Calculated properties

[ωB97M-V/C-PCM//B3LYP-D4] aqueous etch step in which H2O cleaves the Ge-Ge bond of Ge(OH)₃-GeH₃ (cluster model of Ge) with assistance from H₃PO₄, 3 extra explicit H2O, [etchant] = 1 M, associative alternative to the lowest pathway found (remark: this method missed its lab check; ωB97M-V's barriers for Ge and SiGe are far above those from measured etch rates): Gibbs energy barrier at 25 °C (largest rise from the reactants or any minimum reached first) = 170.0 kJ/mol
[ωB97M-V/C-PCM//B3LYP-D4] Ge–Ge bond breaking in GeH(OH)₂–GeH₃ by hydrolysis under acid (H₃O⁺) in aqueous medium, a molecular model of germanium, 3 extra explicit H2O, [etchant] = 1 M, associative alternative to the lowest pathway found (remark: this method missed its lab check; probably too high, as the hydronium must stay beside the bond; ωB97M-V's barriers for Ge and SiGe are far above those from measured etch rates): Gibbs energy barrier at 25 °C (largest rise from the reactants or any minimum reached first) = 212.4 kJ/mol
[LC-ωPBE-D3(BJ)/SMD//B3LYP-D4] the aqueous cleavage of the Si-N bond of Si(NH2)2(OH)-NHSiH3 (a cluster model of silicon nitride) by H3PO4, 2 further explicit waters, etchant at 1 mol/L, a second alternative to the lowest path found, associative path (remark: this method missed its lab check; rough, as a constrained structure stands in for a saddle; ωB97M-V's Si-N barriers are far below those from measured etch rates): Gibbs energy barrier at 25 °C (largest rise from the reactants or any minimum reached first) = 57.2 kJ/mol
[PBE0-D3(BJ)/SMD//B3LYP-D4] the aqueous cleavage of the Si-Si bond of SiF3-SiH2BH3⁻ (a cluster model of boron-doped silicon) by OH⁻, 3 further explicit waters, etchant at 1 mol/L, associative path (remark: this method missed its lab check; continuum solvation is poor at so high a charge): Gibbs energy barrier at 25 °C (largest rise from the reactants or any minimum reached first) = 118.2 kJ/mol, log10 of the Eyring rate per bond in s⁻¹ (25 °C, 1 mol/L of etchant) = -7.9
[DLPNO-CCSD(T)/CBS//B3LYP-D4 plus ωB97M-V/SMD solvation] the aqueous cleavage of the Si-H bond of SiH(SiH3)F-H (a cluster model of silicon) by HF, 3 further explicit waters, etchant at 1 mol/L, associative path (remark: this method missed its lab check): Gibbs energy barrier at 25 °C (largest rise from the reactants or any minimum reached first) = 66.9 kJ/mol, log10 of the Eyring rate per bond in s⁻¹ (25 °C, 1 mol/L of etchant) = 1.1
[LC-ωPBE-D3(BJ)/SMD//B3LYP-D4] Si–H bond cleavage in SiH(OH)₂-H by HF in aqueous solution, associative attack at 1 molar etchant, with 3 more water molecules included explicitly (remark: this method missed its lab check): Gibbs energy barrier at 25 °C (largest rise from the reactants or any minimum reached first) = 70.3 kJ/mol, log10 of the Eyring rate per bond in s⁻¹ (25 °C, 1 mol/L of etchant) = 0.5
[LC-ωPBE-D3(BJ)/SMD//B3LYP-D4] HCl-mediated Cd–Se bond scission in the CdSe model cluster Cd(OH)(H₂O)₂-SeH in water, microsolvated by 3 additional H2O, c(preassociated etchant) = 1 mol/L, entering ligand first adds to the metal center (remark: this method missed its lab check; the metal has fewer neighbors than in many solids, so may react far more easily than its film; the metal may hold too few waters; ωB97M-V's barriers on metals are below measured ones): Gibbs energy barrier at 25 °C (largest rise from the reactants or any minimum reached first) = 49.1 kJ/mol, log10 of the Eyring rate per bond in s⁻¹ (25 °C, 1 mol/L of preassociated etchant) = 4.2
[r2SCAN-D4/SMD//B3LYP-D4] the aqueous cleavage of the Si-O bond of Si(OSiH3)(OH)2-OSiH3 (a cluster model of SiO2) by HF2⁻, 4 further explicit waters, etchant at 1 mol/L, associative path (remark: this method missed its lab check): Gibbs energy barrier at 25 °C (largest rise from the reactants or any minimum reached first) = 31.7 kJ/mol, log10 of the Eyring rate per bond in s⁻¹ (25 °C, 1 mol/L of etchant) = 7.2